First-principles data

Within HSE06 + transition-state theory with r2SCAN prefactors, interstitial H in non-crystalline Ga-Zn oxide of metal ratio Ga:Zn = 1:2 (structure 1, 156 atoms per cell) (remark: a learned potential made the glass; the activation energy is too high, to judge by measurements) is found to have a log10 D (cm²/s) at 100 °C, EF at the CBM, with trapping in charge state -1 of -18.0, a log10 D (cm²/s) at 200 °C, EF at the CBM, with trapping in charge state -1 of -14.6, a log10 D (cm²/s) at 300 °C, EF at the CBM, with trapping in charge state -1 of -12.4 and a log10 D (cm²/s) at 400 °C, EF at the CBM, with trapping in charge state -1 of -10.9.
a-InGaZnO4 containing one V_O (cooling rate = 3 K/ps) (structure 6, 168 atoms per cell) was studied in HSE06 + transition-state theory with r2SCAN prefactors (remark: a learned potential made the glass; not checked against measurements), where its log10 D (cm²/s) at 100 °C, EF at the CBM, with trapping in charge state 0 equals -20.8, its log10 D (cm²/s) at 200 °C, EF at the CBM, with trapping in charge state 0 equals -16.7, its log10 D (cm²/s) at 300 °C, EF at the CBM, with trapping in charge state 0 equals -14.0 and its log10 D (cm²/s) at 400 °C, EF at the CBM, with trapping in charge state 0 equals -12.2.
Within HISS + transition-state theory with r2SCAN prefactors, interstitial H in amorphous In-Zn oxide (In:Zn = 1:5) (150-atom sample no. 4) (remark: a learned potential made the glass; the activation energy is too high, to judge by measurements) is found to have a base-10 logarithm of the defect diffusivity in cm²/s at 100 °C in the +1 charge state of -17.5, a base-10 logarithm of the defect diffusivity in cm²/s at 200 °C in the +1 charge state of -14.3, a base-10 logarithm of the defect diffusivity in cm²/s at 300 °C in the +1 charge state of -12.3 and a base-10 logarithm of the defect diffusivity in cm²/s at 400 °C in the +1 charge state of -10.9.
interstitial hydrogen in amorphous indium gallium zinc oxide (In:Ga:Zn = 1:3:2) (structure 7, 168 atoms per cell) was studied in HSE06 + transition-state theory with r2SCAN prefactors (remark: a learned potential made the glass; the activation energy is too high, to judge by measurements), where its base-10 logarithm of the defect diffusivity in cm²/s at 100 °C in the +1 charge state equals -16.2, its base-10 logarithm of the defect diffusivity in cm²/s at 200 °C in the +1 charge state equals -13.1, its base-10 logarithm of the defect diffusivity in cm²/s at 300 °C in the +1 charge state equals -11.2 and its base-10 logarithm of the defect diffusivity in cm²/s at 400 °C in the +1 charge state equals -9.8.
interstitial H in amorphous In-Ga-Zn oxide (In:Ga:Zn = 2:1:3) (162-atom sample no. 1) was studied in HSE06 + transition-state theory with r2SCAN prefactors (remark: a learned potential made the glass; the activation energy is too high, to judge by measurements), where its base-10 logarithm of the defect diffusivity in cm²/s at 100 °C in the +1 charge state equals -20.0, its base-10 logarithm of the defect diffusivity in cm²/s at 200 °C in the +1 charge state equals -16.1, its base-10 logarithm of the defect diffusivity in cm²/s at 300 °C in the +1 charge state equals -13.6 and its base-10 logarithm of the defect diffusivity in cm²/s at 400 °C in the +1 charge state equals -11.8.
Within HSE06 (relaxed in HSE06) + transition-state theory with r2SCAN prefactors, O-site vacancy in 1:1 Ga:Zn amorphous oxide (cation atomic ratio) (structure 2, 162 atoms per cell) (remark: a learned potential made the glass; not checked against measurements; corrected for the glass's own relaxation) is found to have a base-10 logarithm of the defect diffusivity in cm²/s at 100 °C in the +2 charge state of -25.8, a base-10 logarithm of the defect diffusivity in cm²/s at 200 °C in the +2 charge state of -20.7, a base-10 logarithm of the defect diffusivity in cm²/s at 300 °C in the +2 charge state of -17.5 and a base-10 logarithm of the defect diffusivity in cm²/s at 400 °C in the +2 charge state of -15.2.
Within HISS + transition-state theory with r2SCAN prefactors, O-site vacancy in 1:5 Ga:Zn amorphous oxide (cation atomic ratio) (averaged over samples) (remark: a learned potential made the glass; not checked against measurements) is found to have a base-10 logarithm of the defect diffusivity in cm²/s at 100 °C in the +2 charge state of -23.1, a base-10 logarithm of the defect diffusivity in cm²/s at 200 °C in the +2 charge state of -18.5, a base-10 logarithm of the defect diffusivity in cm²/s at 300 °C in the +2 charge state of -15.5 and a base-10 logarithm of the defect diffusivity in cm²/s at 400 °C in the +2 charge state of -13.4.
interstitial H in non-crystalline In-Ga oxide of metal ratio In:Ga = 1:2 (structure 5, 180 atoms per cell) was studied in HISS + transition-state theory with r2SCAN prefactors (remark: a learned potential made the glass; the activation energy is too high, to judge by measurements), where its base-10 logarithm of the defect diffusivity in cm²/s at 100 °C in the +1 charge state equals -19.6, its base-10 logarithm of the defect diffusivity in cm²/s at 200 °C in the +1 charge state equals -15.7, its base-10 logarithm of the defect diffusivity in cm²/s at 300 °C in the +1 charge state equals -13.2 and its base-10 logarithm of the defect diffusivity in cm²/s at 400 °C in the +1 charge state equals -11.3.
interstitial H in amorphous In-Ga-Zn oxide (In:Ga:Zn = 10:1:1) (177-atom sample no. 2) was studied in HSE06 + transition-state theory with r2SCAN prefactors (remark: a learned potential made the glass; the activation energy is too high, to judge by measurements), where its base-10 logarithm of the defect diffusivity in cm²/s at 100 °C in the +1 charge state equals -21.8, its base-10 logarithm of the defect diffusivity in cm²/s at 200 °C in the +1 charge state equals -17.0, its base-10 logarithm of the defect diffusivity in cm²/s at 300 °C in the +1 charge state equals -14.0 and its base-10 logarithm of the defect diffusivity in cm²/s at 400 °C in the +1 charge state equals -11.9.
V_O in a-In2O3 (structure 4, 180 atoms per cell) was studied in HISS + transition-state theory with r2SCAN prefactors (remark: a learned potential made the glass; not checked against measurements; the highest saddle's energy is only estimated), where its base-10 logarithm of the defect diffusivity in cm²/s at 100 °C in the +2 charge state equals -20.4, its base-10 logarithm of the defect diffusivity in cm²/s at 200 °C in the +2 charge state equals -16.4, its base-10 logarithm of the defect diffusivity in cm²/s at 300 °C in the +2 charge state equals -13.8 and its base-10 logarithm of the defect diffusivity in cm²/s at 400 °C in the +2 charge state equals -12.0.
Within HSE06 + transition-state theory with r2SCAN prefactors, a-Ga2O3 with interstitial H (structure 6, 180 atoms per cell) (remark: a learned potential made the glass; the activation energy is too high, to judge by measurements) is found to have a log10 D (cm²/s) at 100 °C, EF at the CBM, with trapping in charge state -1 of -23.2, a log10 D (cm²/s) at 200 °C, EF at the CBM, with trapping in charge state -1 of -18.7, a log10 D (cm²/s) at 300 °C, EF at the CBM, with trapping in charge state -1 of -15.8 and a log10 D (cm²/s) at 400 °C, EF at the CBM, with trapping in charge state -1 of -13.7.
interstitial H in amorphous In-Ga oxide (In:Ga = 3:1) (180-atom sample no. 3) was studied in r2SCAN + transition-state theory (remark: a learned potential made the glass; the activation energy is too high, to judge by measurements), where its base-10 logarithm of the defect diffusivity in cm²/s at 100 °C in the +1 charge state equals -16.4, its base-10 logarithm of the defect diffusivity in cm²/s at 200 °C in the +1 charge state equals -13.3, its base-10 logarithm of the defect diffusivity in cm²/s at 300 °C in the +1 charge state equals -11.2 and its base-10 logarithm of the defect diffusivity in cm²/s at 400 °C in the +1 charge state equals -9.8.
Within HSE06 (relaxed in HSE06) + transition-state theory with r2SCAN prefactors, V_O in amorphous In-Ga-Zn-O (In:Ga:Zn = 1:1:4 at. ratio) (structure 2, 156 atoms per cell) (remark: a learned potential made the glass; not checked against measurements; corrected for the glass's own relaxation) is found to have a log10 D (cm²/s) at 400 °C, EF at the CBM, with trapping in charge state 0 of -10.7.
interstitial hydrogen in amorphous indium gallium zinc oxide (In:Ga:Zn = 1:4:1) (averaged over samples) was studied in HISS + transition-state theory with r2SCAN prefactors (remark: a learned potential made the glass; the activation energy is too high, to judge by measurements), where its log10 D (cm²/s) at 100 °C, EF at the CBM, with trapping in charge state -1 equals -24.4, its log10 D (cm²/s) at 200 °C, EF at the CBM, with trapping in charge state -1 equals -19.5, its log10 D (cm²/s) at 300 °C, EF at the CBM, with trapping in charge state -1 equals -16.3 and its log10 D (cm²/s) at 400 °C, EF at the CBM, with trapping in charge state -1 equals -14.0.
interstitial H in non-crystalline In-Ga oxide of metal ratio In:Ga = 1:5 (averaged over samples) was studied in HSE06 (relaxed in HSE06) + transition-state theory with r2SCAN prefactors (remark: a learned potential made the glass; the activation energy is too high, to judge by measurements), where its base-10 logarithm of the defect diffusivity in cm²/s at 100 °C in the +1 charge state equals -19.7, its base-10 logarithm of the defect diffusivity in cm²/s at 200 °C in the +1 charge state equals -15.8, its base-10 logarithm of the defect diffusivity in cm²/s at 300 °C in the +1 charge state equals -13.2 and its base-10 logarithm of the defect diffusivity in cm²/s at 400 °C in the +1 charge state equals -11.5.
Within HSE06 (relaxed in HSE06) + transition-state theory with r2SCAN prefactors, interstitial H in non-crystalline Ga-Zn oxide of metal ratio Ga:Zn = 2:1 (structure 2, 168 atoms per cell) (remark: a learned potential made the glass; the activation energy is too high, to judge by measurements) is found to have a log10 D (cm²/s) at 100 °C, EF at the CBM, with trapping in charge state -1 of -18.1, a log10 D (cm²/s) at 200 °C, EF at the CBM, with trapping in charge state -1 of -14.5, a log10 D (cm²/s) at 300 °C, EF at the CBM, with trapping in charge state -1 of -12.2 and a log10 D (cm²/s) at 400 °C, EF at the CBM, with trapping in charge state -1 of -10.6.
Within r2SCAN + transition-state theory, interstitial H in amorphous In-Ga-Zn oxide (In:Ga:Zn = 4:2:3) (168-atom sample no. 6) (remark: a learned potential made the glass; the activation energy is too high, to judge by measurements) is found to have a base-10 logarithm of the defect diffusivity in cm²/s at 100 °C in the +1 charge state of -17.6, a base-10 logarithm of the defect diffusivity in cm²/s at 200 °C in the +1 charge state of -14.0, a base-10 logarithm of the defect diffusivity in cm²/s at 300 °C in the +1 charge state of -11.8 and a base-10 logarithm of the defect diffusivity in cm²/s at 400 °C in the +1 charge state of -10.2.
an O vacancy in amorphous In-Ga-Zn oxide (In:Ga:Zn = 1:2:1) (mean over samples) was studied in r2SCAN + transition-state theory (remark: a learned potential made the glass; not checked against measurements), where its log10 D (cm²/s) at 100 °C, EF at the CBM, with trapping in charge state 0 equals -22.2, its log10 D (cm²/s) at 200 °C, EF at the CBM, with trapping in charge state 0 equals -17.8, its log10 D (cm²/s) at 300 °C, EF at the CBM, with trapping in charge state 0 equals -14.9 and its log10 D (cm²/s) at 400 °C, EF at the CBM, with trapping in charge state 0 equals -13.0.
Within r2SCAN + transition-state theory, V_O in amorphous In-Ga-Zn-O (In:Ga:Zn = 3:2:1 at. ratio) (averaged over samples) (remark: a learned potential made the glass; not checked against measurements) is found to have a log10 D (cm²/s) at 100 °C, EF at the CBM, with trapping in charge state 0 of -17.9, a log10 D (cm²/s) at 200 °C, EF at the CBM, with trapping in charge state 0 of -14.4, a log10 D (cm²/s) at 300 °C, EF at the CBM, with trapping in charge state 0 of -12.2 and a log10 D (cm²/s) at 400 °C, EF at the CBM, with trapping in charge state 0 of -10.6.
O-site vacancy in 5:1 In:Zn amorphous oxide (cation atomic ratio) (structure 5, 174 atoms per cell) was studied in HISS + transition-state theory with r2SCAN prefactors (remark: a learned potential made the glass; not checked against measurements; corrected for the glass's own relaxation), where its base-10 logarithm of the defect diffusivity in cm²/s at 100 °C in the +2 charge state equals -17.1, its base-10 logarithm of the defect diffusivity in cm²/s at 200 °C in the +2 charge state equals -13.3, its base-10 logarithm of the defect diffusivity in cm²/s at 300 °C in the +2 charge state equals -11.0 and its base-10 logarithm of the defect diffusivity in cm²/s at 400 °C in the +2 charge state equals -9.5.
an O vacancy in amorphous In-Zn oxide (In:Zn = 1:2) (156-atom sample no. 3) was studied in HSE06 (relaxed in HSE06) + transition-state theory with r2SCAN prefactors (remark: a learned potential made the glass; not checked against measurements), where its log10 D (cm²/s) at 100 °C, EF at the CBM, with trapping in charge state 0 equals -19.2, its log10 D (cm²/s) at 200 °C, EF at the CBM, with trapping in charge state 0 equals -15.6, its log10 D (cm²/s) at 300 °C, EF at the CBM, with trapping in charge state 0 equals -13.2 and its log10 D (cm²/s) at 400 °C, EF at the CBM, with trapping in charge state 0 equals -11.5.
Within DD-PBE0 + transition-state theory with r2SCAN prefactors, interstitial H in non-crystalline Ga-Zn oxide of metal ratio Ga:Zn = 5:1 (structure 4, 174 atoms per cell) (remark: a learned potential made the glass; the activation energy is too high, to judge by measurements) is found to have a base-10 logarithm of the defect diffusivity in cm²/s at 100 °C in the +1 charge state of -22.7, a base-10 logarithm of the defect diffusivity in cm²/s at 200 °C in the +1 charge state of -18.1, a base-10 logarithm of the defect diffusivity in cm²/s at 300 °C in the +1 charge state of -15.1 and a base-10 logarithm of the defect diffusivity in cm²/s at 400 °C in the +1 charge state of -12.9.
Within r2SCAN + transition-state theory, V_O in amorphous In-Ga-Zn-O (In:Ga:Zn = 2:1:1 at. ratio) (structure 3, 171 atoms per cell) (remark: a learned potential made the glass; not checked against measurements) is found to have a base-10 logarithm of the defect diffusivity in cm²/s at 100 °C in the +2 charge state of -18.1, a base-10 logarithm of the defect diffusivity in cm²/s at 200 °C in the +2 charge state of -14.3, a base-10 logarithm of the defect diffusivity in cm²/s at 300 °C in the +2 charge state of -11.8 and a base-10 logarithm of the defect diffusivity in cm²/s at 400 °C in the +2 charge state of -10.0.